Calculated properties

- V3Mn4Si in Pmmm: DFT-LDA (remark: doubtful: it includes the strain energy of another functional's geometry) formation energy -0.10 eV/atom
- ZrMo3Se6Te2 in P3m1: MACE-MPA-0 (machine-learned potential) (remark: doubtful: it includes the strain energy of another functional's geometry) formation energy -0.54 eV/atom
- RuPt3Al4 in P4/mmm: GGA-PBEsol formation energy -0.91 eV/atom
- Zr6MoCu in Pmmm: MACE-MPA-0 (machine-learned potential) formation energy -0.04 eV/atom
- C13H10N4Te5 in C2: HSE06+D3(BJ) (remark: doubtful: it includes the strain energy of another functional's geometry) formation energy 0.19 eV/atom
- CaMgO4 in R-3, P-1 site ordering, fraction of unlike pairs = 50%: DFT-LDA (remark: doubtful: it includes the strain energy of another functional's geometry) formation energy -2.10 eV/atom
- MoIr3 in Cmcm: SevenNet-l3i5 (machine-learned potential) formation energy -0.37 eV/atom
- Pt3Ni4Ge4 in P3m1: PET-OMat-S (machine-learned potential) formation energy -0.28 eV/atom
- In3GaAs2Sb2 in Pmm2: N12 formation energy -0.10 eV/atom
- CaPb2S3 in I4/mmm: DFT-LDA formation energy -1.18 eV/atom
- Ga4BP5 in I-4m2: r²SCAN formation energy -0.37 eV/atom
- Ir3Ag2Cu2 in I4mm: r²SCAN formation energy 0.20 eV/atom
- Sc2TiAs3 in P-3m1: MACE-MPA-0 (machine-learned potential) formation energy -1.19 eV/atom
- FePtNi14 in Amm2: PET-OMat-S (machine-learned potential) formation energy -0.02 eV/atom
- Cs2RbNbOF5 in I4mm: GGA-PBEsol (remark: doubtful: a missing or small moment may come from starting with too little spin, or none) formation energy -2.80 eV/atom
- Cd2Sn2AsSb3 in C2: WC (remark: doubtful: it includes the strain energy of another functional's geometry) formation energy -0.01 eV/atom